Calculations on InZn3Ag12 [P4/mmm] with r²SCAN yield a plasma frequency of 7.50 eV, a rms Fermi velocity of 11.6 ×10⁵ m/s, a resistivity times mean free path of 10.6 ×10⁻¹⁶ Ω m², a lowest plasma frequency of 7.04 eV, a highest plasma frequency of 7.72 eV and a resistivity times mean free path along best axis of 10.0 ×10⁻¹⁶ Ω m².
Calculations on SmCu3Fe4O12 [Im-3] with r²SCAN+U yield a distance to the next valence band of its spin of 0.00 eV.